{"compound": "dication [Pt(C3H4N2)2(H2O)2]²⁺ in water", "system": "square planar, singlet, ligand bound by 2 ring N, protonated at ring N ×2; ligand, in any protonation state: pyrazole", "method": "B3LYP-D4/C-PCM with 12 explicit outer waters", "average Pt–N(ring) bond length [Å]": 1.998, "mean Pt–O(water) bond distance [Å]": 2.050, "number of H-bonds donated to outer-shell waters": 6, "number of hydrogen bonds accepted from outer-sphere water molecules": 0.00}